Relaxed structures from a DFT study of these cases:
- an O vacancy with 2 N in place of 2 O beside it near the interface of amorphous HfO2 on amorphous Al2O3
- an O vacancy near the interface of amorphous HfO2 on amorphous Al2O3

They can include metastable forms and reference structures, such as a clean host or a free molecule. Learned potentials proposed many of the starting structures, and made any amorphous part.

A periodic cell (Al52Hf40N2O155, charge +4, net moment 2 μB), relaxed in r2SCAN:
249
Lattice="11 0 0 0 11 0 0 0 23.3476" pbc="T T T"
Al 3.358 7.147 0.014
O 0.788 4.481 0.132
Hf 0.109 6.518 0.233
Hf 1.24 9.448 0.3
Hf 4.727 2.253 0.432
O 9.699 3.086 0.493
O 3.806 5.441 0.545
O 2.471 0.117 0.579
O 7.144 7.233 0.633
Hf 8.204 1.841 0.786
Hf 8.109 8.915 1.041
Hf 4.528 9.992 1.011
O 10.11 8.214 1.143
O 1.834 7.59 1.173
O 4.441 7.82 1.359
O 8.617 10.982 1.466
O 0.97 1.88 1.647
O 7.529 4.965 1.555
Hf 5.447 5.793 1.769
O 6.353 9.794 1.755
O 5.109 3.736 1.942
O 4.442 1.112 2.027
O 10.235 5.629 2.017
Hf 0.06 3.706 2.095
O 0.967 9.81 2.352
Hf 2.303 0.655 2.736
O 7.1 1.791 2.667
O 1.73 4.356 2.842
O 3.533 9.904 2.828
Hf 2.963 7.971 3.05
Hf 10.734 8.281 3.121
O 8.471 9.037 3.135
Hf 8.487 5.291 3.276
Hf 7.413 10.887 3.264
O 4.031 6.312 3.419
O 6.649 6.497 3.445
O 9.554 3.496 3.541
Hf 5.223 2.589 3.635
O 1.275 7.1 3.596
O 3.384 1.812 4.091
O 9.438 6.987 4.171
O 7.095 4.074 4.344
O 1.135 0.865 4.386
Hf 2.516 5.126 4.409
O 8.866 0.582 4.53
O 4.445 4.191 4.534
Hf 7.432 8.025 4.689
O 6.295 9.841 4.656
O 10.78 9.148 4.938
Hf 8.336 2.559 5.042
O 6.359 1.721 5.273
Hf 5.706 5.629 5.335
O 3.09 8.309 5.255
Hf 10.665 0.105 5.443
O 1.731 3.567 5.469
O 7.732 6.208 5.75
O 5.666 7.65 5.739
O 1.213 6.115 5.853
Hf 2.479 1.675 5.995
Hf 4.654 9.415 5.983
O 4.055 0.329 6.129
Hf 10.281 7.28 6.117
O 10.196 2.084 6.187
O 8.517 8.777 6.183
O 9.973 5.212 6.262
O 3.803 5.717 6.464
O 1.324 0.08 6.809
O 4.094 2.826 6.784
O 8.11 3.248 6.936
Hf 0.646 4.297 6.983
Hf 2.531 7.262 7.008
Hf 5.544 1.423 7.189
O 6.173 5.063 7.272
O 0.741 8.246 7.297
O 9.82 10.724 7.426
Hf 8.245 5.197 7.473
Hf 7.861 9.963 7.639
O 5.806 10.22 7.629
O 7.619 0.951 7.74
O 1.534 2.555 7.826
O 3.616 8.813 7.849
O 9.306 7.092 7.903
Hf 4.466 4.375 8.04
Hf 9.395 1.886 8.079
O 1.73 5.52 8.272
Hf 0.572 10.009 8.33
O 10.135 3.868 8.415
O 5.774 2.874 8.75
O 3.877 1.048 8.799
O 10.927 0.855 9.42
Hf 4.211 10.135 9.41
O 4.192 5.95 9.457
O 8.35 9.517 9.484
O 8.273 5.489 9.582
Hf 1.922 1.79 9.658
O 3.316 3.53 9.662
O 2.04 10.486 9.68
Hf 9.347 7.516 9.865
O 10.983 8.73 9.892
O 5.715 8.657 10.01
O 9.002 2.314 10.168
Hf 2.256 5.316 10.182
Hf 9.622 4.236 10.342
O 2.26 7.338 10.429
O 5.717 0.255 10.508
Hf 4.94 2.223 10.475
O 0.873 3.805 10.559
O 10.471 6.151 10.912
Hf 4.422 7.386 10.86
Hf 7.081 9.827 11.118
O 3.605 9.256 11.222
Hf 10.053 0.796 11.35
O 3.213 1.477 11.259
Hf 1.508 9.044 11.349
O 8.211 7.932 11.438
O 5.166 3.668 11.754
O 0.8 1.668 11.888
O 8.108 0.436 11.983
O 3.322 5.826 12.139
O 5.877 6.52 12.103
O 10.847 10.112 12.079
Al 0.732 3.483 12.344
N 9.817 3.78 12.489
Al 4.904 5.111 12.623
Al 10.612 6.41 12.666
Al 2.508 1.312 12.876
Al 7.352 7.273 12.863
O 0.897 7.672 12.865
O 6.707 9.082 12.952
O 0.874 5.197 13.059
O 2.056 10.408 13.176
O 6.654 2.519 13.43
O 2.18 3.089 13.372
O 8.929 6.204 13.354
Al 2.27 6.619 13.471
O 4.144 0.701 13.622
Al 8.157 1.285 13.628
O 9.925 0.836 13.652
N 6.814 3.809 13.881
O 3.476 7.998 13.869
Al 0.325 10.622 13.859
Al 8.725 4.367 14.008
Al 3.562 9.932 14.193
Al 5.519 1.41 14.387
O 4.784 5.473 14.371
O 6.929 0.337 14.557
O 8.766 2.667 14.642
O 6.758 7.262 14.669
Al 6.793 9.535 14.664
O 1.045 1.166 14.821
Al 1.704 4.111 14.796
Al 4.859 7.347 14.889
Al 10.421 2.069 15.03
O 2.232 5.809 15.089
O 5.098 9.346 15.182
O 10.837 9.618 15.216
O 10.958 3.855 15.254
Al 5.585 4.269 15.338
O 8.245 9.099 15.589
O 5.181 2.556 15.682
O 8.481 5.158 15.726
Al 8.257 7.216 15.822
O 3.15 10.74 15.762
O 2.481 3.126 16.041
Al 2.303 1.275 16.079
O 10.071 7.016 16.069
O 9.88 1.095 16.409
Al 10.36 5.188 16.424
Al 9.359 10.307 16.402
Al 0.135 8.389 16.487
O 4.329 7.085 16.56
Al 2.485 6.238 16.846
O 5.969 4.81 16.964
Al 4.339 10.174 17.028
O 1.713 7.878 17.141
O 0.857 5.47 17.318
Al 5.632 2.187 17.411
O 7.349 2.769 17.415
Al 7.769 4.636 17.36
O 7.442 7.027 17.417
O 5.441 0.491 17.567
Al 8.669 1.608 17.58
O 10.383 9.554 17.649
O 8.074 10.95 17.572
Al 5.671 7.433 17.703
O 2.65 1.475 17.768
Al 2.649 3.314 17.835
O 9.655 4.366 17.882
O 5.556 9.139 17.858
O 3.306 5.072 17.959
O 2.985 10.005 18.213
O 4.519 3.056 18.524
Al 5.018 4.873 18.544
Al 6.777 10.268 18.57
Al 2.147 8.595 18.714
O 1.218 3.466 18.916
Al 0.265 4.995 19.004
O 7.699 5.086 19.101
O 9.241 2.033 19.164
O 5.408 6.522 19.155
Al 10.735 10.308 19.231
Al 2.74 0.444 19.286
Al 8.044 6.97 19.255
O 7.607 8.853 19.412
O 0.899 0.582 19.504
O 9.765 6.907 19.48
Al 8.884 3.812 19.615
O 0.742 8.953 19.713
O 1.174 6.228 19.946
O 3.137 7.864 19.937
O 6.746 0.406 20.071
Al 1.016 2.242 20.183
O 2.771 1.943 20.32
O 5.402 4.412 20.33
O 9.492 10.737 20.38
Al 8.31 1.24 20.523
Al 4.005 3.157 20.455
O 10.345 4.231 20.52
Al 0.043 7.517 20.46
O 3.845 10.604 20.533
Al 2.744 6.272 20.783
O 7.894 3.014 20.878
Al 5.792 6.093 20.997
O 7.332 6.991 21.005
O 3.02 4.498 21.143
Al 7.306 8.748 21.142
Al 4.049 8.852 21.14
Al 5.348 0.268 21.265
O 5.12 2.208 21.456
O 5.723 9.364 21.544
Al 6.436 3.477 21.657
O 4.385 6.95 21.733
O 0.499 2.377 21.894
Al 9.605 10.613 22.124
O 0.139 8.065 22.177
O 8.532 0.992 22.311
Al 10.433 3.854 22.317
O 6.443 5.096 22.432
O 1.99 6.324 22.433
O 8.448 9.289 22.412
O 9.509 5.541 22.701
O 3.168 8.955 22.776
Al 2.549 4.537 22.917
O 0.149 10.936 22.874
O 5.2 0.359 23.053
O 2.856 2.764 23.242
Al 1.377 1.509 23.261
O 6.656 2.718 23.315
Al 7.844 5.741 23.291

A periodic cell (Al52Hf40N2O155, charge +2), relaxed in r2SCAN:
249
Lattice="11 0 0 0 11 0 0 0 23.3476" pbc="T T T"
Al 3.345 7.151 0.019
O 0.782 4.488 0.136
Hf 0.096 6.524 0.238
Hf 1.225 9.452 0.314
Hf 4.722 2.261 0.436
O 9.693 3.083 0.495
O 3.794 5.443 0.541
O 2.457 0.12 0.581
O 7.137 7.236 0.637
Hf 8.196 1.838 0.791
Hf 8.095 8.922 1.046
Hf 4.51 9.993 1.017
O 10.097 8.22 1.141
O 1.817 7.587 1.175
O 4.428 7.827 1.361
O 8.609 10.979 1.467
O 7.512 4.966 1.575
O 0.968 1.892 1.656
Hf 5.418 5.795 1.796
O 6.338 9.801 1.753
O 5.094 3.738 1.942
O 4.428 1.115 2.027
O 10.218 5.63 2.017
Hf 0.049 3.72 2.109
O 0.947 9.815 2.353
O 7.081 1.778 2.643
Hf 2.304 0.67 2.752
O 3.512 9.907 2.827
O 1.702 4.366 2.887
Hf 2.937 7.974 3.086
Hf 10.704 8.295 3.131
O 8.451 9.029 3.137
Hf 8.465 5.284 3.311
Hf 7.388 10.883 3.288
O 3.991 6.304 3.392
O 9.539 3.489 3.538
O 6.625 6.488 3.458
Hf 5.223 2.592 3.648
O 1.239 7.118 3.611
O 3.378 1.833 4.096
O 9.434 6.982 4.175
O 7.073 4.039 4.334
O 1.147 0.85 4.401
O 8.87 0.554 4.513
O 4.45 4.204 4.538
Hf 2.522 5.119 4.456
Hf 7.438 8.001 4.703
O 6.288 9.803 4.659
O 10.772 9.145 4.947
Hf 8.334 2.528 5.043
O 6.359 1.669 5.229
O 3.097 8.27 5.268
Hf 5.724 5.607 5.39
Hf 10.674 0.103 5.47
O 1.736 3.564 5.504
O 7.752 6.142 5.72
O 5.689 7.624 5.772
O 1.245 6.12 5.891
Hf 2.478 1.666 6.033
Hf 4.638 9.38 6.011
O 4.043 0.296 6.099
Hf 10.328 7.269 6.131
O 10.185 2.064 6.153
O 8.524 8.739 6.192
O 10.012 5.2 6.261
O 3.816 5.695 6.492
O 1.309 0.066 6.829
O 4.109 2.814 6.775
O 8.108 3.244 6.908
Hf 0.666 4.288 7.049
Hf 2.533 7.221 7.116
Hf 5.53 1.379 7.196
O 6.202 5.079 7.319
O 0.762 8.26 7.324
O 9.81 10.715 7.438
Hf 8.292 5.171 7.5
Hf 7.852 9.934 7.63
O 5.809 10.18 7.624
O 7.61 0.924 7.666
O 1.532 2.525 7.833
O 9.349 7.056 7.898
O 3.633 8.791 7.868
Hf 9.384 1.859 8.076
Hf 4.487 4.355 8.076
O 1.737 5.522 8.325
O 10.117 3.861 8.42
Hf 0.545 10.03 8.396
O 5.803 2.846 8.698
O 3.934 0.997 8.759
O 10.905 0.914 9.443
O 8.325 9.421 9.446
O 4.18 5.961 9.451
Hf 4.234 10.106 9.464
O 3.313 3.488 9.625
O 8.284 5.489 9.603
Hf 1.92 1.787 9.716
O 2.037 10.497 9.694
Hf 9.357 7.467 9.881
O 10.984 8.709 9.914
O 8.863 2.29 10.025
O 5.721 8.637 10.075
Hf 2.3 5.284 10.273
Hf 5.005 2.192 10.444
Hf 9.613 4.178 10.401
O 5.775 0.213 10.483
O 0.886 3.767 10.534
O 2.246 7.298 10.507
O 10.492 6.105 10.907
Hf 4.424 7.348 10.932
Hf 7.144 9.82 11.135
O 3.311 1.412 11.229
O 3.581 9.232 11.24
Hf 9.982 1.095 11.443
Hf 1.461 9.069 11.405
O 5.163 3.749 11.518
O 8.309 7.95 11.498
O 0.95 1.623 11.83
O 8.098 0.457 11.986
O 5.956 6.535 12.108
O 10.846 10.243 12.064
O 3.438 5.782 12.167
Al 0.706 3.425 12.338
N 9.799 3.359 12.351
Al 5.208 5.007 12.692
Al 10.644 6.345 12.658
Al 2.549 1.296 12.832
Al 7.402 7.27 12.882
O 0.899 7.641 12.887
O 0.925 5.149 13.014
O 6.732 9.086 12.963
O 2.063 10.399 13.192
O 6.612 2.522 13.287
O 8.956 6.081 13.299
O 2.2 3.059 13.358
Al 2.335 6.59 13.443
O 4.151 0.704 13.633
Al 8.111 1.396 13.624
O 9.866 0.85 13.714
N 6.68 3.998 13.673
Al 0.295 10.668 13.834
Al 8.604 4.29 13.909
O 3.502 8.008 13.861
Al 3.57 9.939 14.196
Al 5.541 1.482 14.317
O 4.796 5.541 14.414
O 6.919 0.376 14.552
O 6.803 7.261 14.675
Al 6.805 9.588 14.659
O 1.01 1.181 14.819
O 8.685 2.704 14.753
Al 1.713 4.104 14.754
Al 4.876 7.343 14.889
Al 10.371 2.101 15.023
O 2.224 5.809 15.073
O 10.963 3.867 15.227
O 5.114 9.359 15.199
O 10.833 9.647 15.207
Al 5.689 4.31 15.286
O 8.239 9.13 15.605
O 5.229 2.6 15.652
O 8.48 5.192 15.754
Al 8.251 7.232 15.85
O 3.137 10.742 15.763
O 2.478 3.128 16.024
Al 2.278 1.28 16.055
O 10.068 7.043 16.06
O 9.906 1.123 16.441
Al 10.338 5.192 16.384
Al 9.37 10.342 16.385
Al 0.132 8.414 16.461
O 4.318 7.125 16.572
Al 2.473 6.245 16.818
O 5.982 4.824 16.963
Al 4.342 10.193 17.013
O 1.702 7.888 17.132
O 0.841 5.48 17.296
Al 5.632 2.213 17.374
Al 7.774 4.639 17.36
O 7.424 7.082 17.44
O 7.347 2.787 17.467
O 5.434 0.518 17.57
Al 8.678 1.633 17.582
O 10.384 9.572 17.641
O 8.078 10.978 17.578
Al 5.654 7.464 17.712
O 2.629 1.48 17.753
Al 2.644 3.32 17.808
O 9.671 4.367 17.891
O 3.291 5.085 17.944
O 5.541 9.168 17.887
O 2.985 10.014 18.21
O 4.505 3.069 18.503
Al 5.006 4.887 18.512
Al 6.773 10.299 18.565
Al 2.141 8.604 18.699
O 1.224 3.475 18.911
Al 0.263 4.995 18.973
O 7.714 5.113 19.1
O 9.253 2.042 19.176
O 5.386 6.53 19.153
Al 10.729 10.318 19.222
Al 2.733 0.455 19.271
Al 8.034 6.998 19.25
O 7.603 8.889 19.421
O 0.894 0.59 19.509
O 9.749 6.945 19.492
Al 8.887 3.826 19.612
O 0.74 8.965 19.709
O 1.162 6.232 19.935
O 3.121 7.875 19.937
O 6.74 0.421 20.083
Al 1.013 2.253 20.179
O 2.77 1.951 20.312
O 5.403 4.416 20.312
Al 4.005 3.168 20.431
O 9.492 10.744 20.383
Al 8.309 1.251 20.521
O 10.349 4.238 20.524
Al 0.042 7.529 20.456
O 3.831 10.614 20.535
Al 2.733 6.278 20.774
O 7.893 3.026 20.875
Al 5.783 6.098 20.985
O 7.31 7.012 20.993
O 3.019 4.504 21.137
Al 7.291 8.764 21.141
Al 4.034 8.861 21.14
Al 5.335 0.279 21.266
O 5.109 2.22 21.453
Al 6.43 3.484 21.648
O 5.707 9.374 21.551
O 4.374 6.955 21.729
O 0.499 2.382 21.896
Al 9.595 10.616 22.125
O 0.129 8.068 22.177
O 8.526 0.999 22.31
Al 10.425 3.857 22.32
O 6.444 5.101 22.42
O 1.98 6.328 22.426
O 8.433 9.298 22.413
O 9.493 5.54 22.71
O 3.153 8.958 22.778
Al 2.541 4.542 22.91
O 0.135 10.94 22.882
O 5.183 0.366 23.054
O 2.85 2.771 23.244
Al 1.37 1.515 23.269
O 6.651 2.721 23.309
Al 7.829 5.733 23.314

A periodic cell (Al52Hf40N2O155, charge -2), relaxed in r2SCAN:
249
Lattice="11 0 0 0 11 0 0 0 23.3476" pbc="T T T"
Al 3.315 7.177 0.005
O 0.771 4.537 0.143
Hf 0.056 6.571 0.242
Hf 4.709 2.318 0.439
Hf 1.192 9.516 0.351
O 2.419 0.181 0.53
O 9.684 3.093 0.504
O 3.759 5.466 0.511
O 7.157 7.296 0.595
Hf 8.178 1.856 0.811
Hf 4.522 10.011 0.965
O 1.762 7.61 1.143
Hf 8.089 8.976 1.108
O 10.081 8.255 1.152
O 4.437 7.838 1.311
O 8.62 0.002 1.457
O 7.48 4.999 1.597
O 1.001 1.959 1.68
O 6.325 9.857 1.78
O 5.06 3.767 1.947
Hf 5.343 5.824 1.857
O 4.399 1.168 2
O 10.198 5.668 2.009
Hf 0.07 3.793 2.157
O 0.891 9.851 2.36
O 7.035 1.766 2.571
O 3.441 9.945 2.635
Hf 2.341 0.731 2.774
O 1.635 4.414 3.056
Hf 2.897 8.001 3.056
Hf 10.661 8.315 3.17
O 8.434 9.045 3.174
O 3.89 6.276 3.301
Hf 8.411 5.267 3.371
Hf 7.354 10.914 3.4
O 9.537 3.489 3.53
O 6.576 6.475 3.478
Hf 5.271 2.628 3.659
O 1.187 7.167 3.68
O 3.46 1.833 4.137
O 9.411 6.962 4.185
O 7.064 3.945 4.322
O 1.241 0.839 4.446
O 8.969 0.549 4.457
O 4.487 4.23 4.586
Hf 2.577 5.167 4.639
Hf 7.443 7.938 4.735
O 6.313 9.724 4.686
O 3.191 8.532 4.927
O 10.752 9.133 4.992
O 6.46 1.491 5.066
Hf 8.383 2.49 5.053
Hf 10.761 0.087 5.511
O 1.885 3.513 5.589
Hf 5.689 5.55 5.622
O 7.735 6.019 5.698
O 5.751 7.576 5.867
O 4.154 0.226 6.027
Hf 4.6 9.252 6.041
Hf 2.627 1.619 6.147
O 10.024 5.074 6.132
O 1.284 6.047 6.064
Hf 10.499 7.178 6.142
O 10.244 2.057 6.174
O 8.528 8.595 6.25
O 3.775 5.899 6.398
O 1.379 10.996 6.837
O 4.356 2.785 6.931
O 8.04 3.153 6.886
Hf 0.592 4.107 7.044
Hf 5.638 1.189 7.16
O 0.894 8.198 7.34
O 7.719 0.763 7.441
O 9.87 10.575 7.429
O 6.254 5.02 7.482
Hf 8.398 5.098 7.488
Hf 2.524 6.921 7.698
Hf 7.903 9.778 7.662
O 5.865 10.094 7.654
O 1.547 2.403 7.817
O 3.662 8.687 7.843
O 9.575 6.92 7.893
Hf 9.387 1.76 8.091
O 9.987 3.768 8.422
O 1.439 5.302 8.424
Hf 0.608 9.919 8.409
O 3.819 0.788 8.575
Hf 4.907 3.985 8.608
O 6.001 2.271 8.87
O 4.048 5.87 9.157
O 10.923 0.824 9.368
Hf 4.246 9.981 9.419
O 8.283 5.525 9.499
O 8.365 9.143 9.453
O 3.214 3.5 9.582
Hf 2.127 1.721 9.66
O 2.081 10.369 9.737
O 2.213 7.279 9.906
O 5.743 8.493 9.921
O 10.96 8.645 9.946
O 8.701 2.081 9.959
Hf 9.374 7.244 9.965
Hf 2.167 5.145 10.312
O 5.862 10.924 10.415
O 0.974 3.533 10.488
Hf 9.38 3.913 10.581
O 5.593 3.941 10.659
Hf 4.45 7.142 10.692
Hf 5.63 1.883 10.858
O 10.56 5.873 10.948
Hf 7.175 9.494 11.133
O 3.713 1.475 11.196
O 3.598 8.983 11.198
Hf 10.111 0.836 11.317
Hf 1.493 8.902 11.362
O 1.251 1.325 11.609
Al 6.808 4.707 11.735
O 6.034 6.432 11.66
O 8.306 7.69 11.656
O 8.205 0.153 11.815
O 3.263 5.949 11.942
N 10.03 2.724 12.148
O 10.947 10.082 12.142
Al 0.849 3.061 12.206
Al 2.755 1.147 12.693
O 6.487 2.085 12.677
Al 10.942 6.116 12.691
O 1.186 7.41 12.762
O 0.997 4.732 12.936
Al 7.095 7.019 12.997
O 6.569 8.949 12.982
O 2.12 10.429 13.209
Al 8.132 1.354 13.317
O 2.259 2.767 13.366
O 4.264 0.612 13.627
N 6.881 5.052 13.583
Al 2.807 6.591 13.569
O 9.532 5.943 13.652
O 9.768 0.673 13.762
Al 0.324 10.666 13.864
O 3.501 8.213 14.035
Al 8.533 4.556 14.116
Al 5.64 1.53 14.166
Al 3.556 10.017 14.255
O 8.571 2.797 14.412
O 7.007 0.419 14.466
O 4.434 5.95 14.452
Al 1.608 4.059 14.602
Al 6.809 9.644 14.623
O 0.842 1.19 14.891
Al 10.225 2.123 14.881
Al 5.622 4.745 14.88
O 6.724 7.411 14.857
O 2.01 5.827 15.038
Al 4.846 7.599 15.078
O 5.369 2.951 15.21
O 10.844 9.644 15.226
O 10.872 3.841 15.262
O 5.15 9.519 15.336
O 8.239 9.225 15.608
O 3.02 10.803 15.759
O 8.455 5.259 15.883
Al 2.182 1.349 16.015
O 2.447 3.192 15.96
Al 8.206 7.389 15.962
O 9.967 7.134 16.275
Al 9.358 10.461 16.302
O 9.699 1.252 16.354
Al 10.283 5.228 16.39
Al 0.067 8.485 16.52
O 4.286 7.382 16.744
O 5.883 4.892 16.831
Al 2.311 6.285 16.767
Al 4.369 10.392 16.936
O 5.249 0.885 17.046
Al 5.535 2.56 17.004
O 1.64 7.947 17.141
Al 7.644 4.677 17.343
O 0.764 5.529 17.309
O 7.282 2.886 17.368
O 7.346 7.264 17.539
O 8.023 0.012 17.602
Al 8.535 1.682 17.558
O 10.351 9.74 17.634
O 2.468 1.565 17.734
Al 2.569 3.403 17.745
Al 5.606 7.721 17.849
O 3.201 5.206 17.881
O 9.671 4.402 17.953
O 5.555 9.458 18.035
O 3.009 10.109 18.189
O 4.43 3.204 18.365
Al 4.915 5.033 18.387
Al 2.157 8.694 18.657
Al 6.953 10.265 18.73
O 1.217 3.57 18.937
Al 0.203 5.058 18.982
O 9.156 2.081 19.136
O 7.67 5.167 19.064
Al 2.7 0.539 19.233
O 5.329 6.619 19.172
Al 10.716 10.411 19.231
Al 8.028 7.01 19.282
O 9.741 6.943 19.527
O 0.878 0.664 19.571
Al 8.874 3.875 19.579
O 7.686 8.895 19.555
O 0.719 9.025 19.66
O 1.145 6.285 19.924
O 3.088 7.955 19.93
O 6.726 0.473 20.082
Al 1.035 2.344 20.197
O 5.399 4.464 20.239
O 2.79 2.025 20.267
Al 4.022 3.245 20.337
Al 0.043 7.591 20.445
O 9.472 10.815 20.392
Al 8.29 1.323 20.531
O 10.321 4.252 20.547
O 3.798 10.678 20.536
Al 2.714 6.334 20.752
O 7.884 3.094 20.869
Al 5.733 6.111 20.973
O 7.272 6.998 21.003
O 3.022 4.558 21.098
Al 3.992 8.926 21.14
Al 5.301 0.351 21.246
Al 7.263 8.729 21.255
O 5.101 2.275 21.389
O 5.679 9.407 21.545
Al 6.411 3.522 21.634
O 4.339 6.994 21.708
O 0.509 2.435 21.91
Al 9.551 10.66 22.141
O 0.088 8.114 22.161
O 8.48 1.04 22.303
Al 10.394 3.893 22.351
O 6.397 5.126 22.414
O 1.951 6.367 22.395
O 8.412 9.337 22.447
O 9.448 5.556 22.719
O 3.125 8.991 22.77
Al 2.52 4.586 22.874
O 0.084 10.979 22.897
O 5.171 0.429 23.024
O 2.843 2.824 23.219
Al 1.364 1.575 23.291
O 6.637 2.751 23.286
Al 7.785 5.75 23.343
